Simulation summary

- Mg<sub>2</sub>Cd<sub>3</sub>Se<sub>2</sub>Te<sub>3</sub> (Imm2), P = 2 GPa: DFT (PBEsol) volume per atom 29.9 Å^3/atom
- Ca4PCl5 (C2/m), on the lattice of Ca4PBr5: r2SCAN meta-GGA ε<sub>s</sub> 9.0
- Fe6AlGaSi4 (I4/mmm): r2SCAN meta-GGA N(E) within ~0.4 eV of E<sub>F</sub> 0.579 states/eV per atom, highest Γ-point phonon frequency of the simulation cell 453.6 1/cm, formation energy referenced to the P4/mmm phases of Fe<sub>3</sub>AlSi<sub>2</sub> and Fe<sub>3</sub>GaSi<sub>2</sub> -0.896 meV/atom
- GaAl<sub>3</sub>N<sub>2</sub>Sb<sub>2</sub> (P3m1): r2SCAN meta-GGA (remark: without LO-TO splitting) highest optical phonon frequency at Γ 727 1/cm
- Ru<sub>2</sub>N (Pnnm), lattice fixed to that of Ru<sub>2</sub>C: r2SCAN meta-GGA ⟨d<sub>NN</sub>⟩ 1.971 Å, average of the 6 shortest interatomic distances from the N site 2.041 Å
- Zr<sub>2</sub>PtSi<sub>2</sub> (Immm): AM05 formation energy from the elements -1.14 eV/atom
- NbSi2 (Cmcm), +2.4% biaxial strain in the (001) plane: r2SCAN meta-GGA N(E) within ~0.2 eV of E<sub>F</sub> 0.398 states/eV per atom, E(ε) − E(0) 15.12 meV/atom, average in-plane stress (σ<sub>xx</sub> + σ<sub>yy</sub>)/2 (tensile > 0) 6.449 GPa
- TaIr2 (Cmcm): r2SCAN+SOC volume per atom 15.3 Å^3/atom
- Pt<sub>3</sub>Te<sub>2</sub> (R32): revTPSS volume per atom 20.7 Å^3/atom
- TaPd2 (Immm), -2.25% biaxial strain in the (100) plane: r2SCAN meta-GGA maximum first-shell Ta–neighbour separation r<sub>max</sub> 2.976 Å, strain along the (100) plane normal 3.492 %
- Rb<sub>2</sub>SeCl<sub>4</sub>IBr (I4mm), +2.4% equibiaxial strain in (110), other strain components zero: r2SCAN meta-GGA computed lowest direct band-gap energy E<sub>dir</sub> 2.343 eV
- KAgO2 (C2/c): HSE06 hybrid DFT length of lattice vector a 6.810 Å, unit-cell parameter b 8.653 Å, c 5.785 Å, density ρ 3.699 g/cm^3, ⟨d<sub>NN</sub>⟩ 2.168 Å, β angle of the conventional unit cell 109.5 °
- BaGa2 (Fd-3m): PBEsol+D3(BJ) N(E) within ~0.2 eV of E<sub>F</sub> 0.550 states/eV per atom
- Sr<sub>3</sub>InO (Pm-3m), biaxially strained by -1% in the (001) plane: revTPSS N(E) within ~0.2 eV of E<sub>F</sub> 0.920 states/eV per atom, E(ε) − E(0) 0.646 meV/atom, average in-plane stress (σ<sub>xx</sub> + σ<sub>yy</sub>)/2 (tensile > 0) -0.396 GPa
- TiSiO<sub>4</sub> (I-4m2): AM05 bulk modulus B<sub>0</sub> 210 GPa
- CsAlSi (P-6m2): r2SCAN meta-GGA electron effective mass m* 0.25 m_e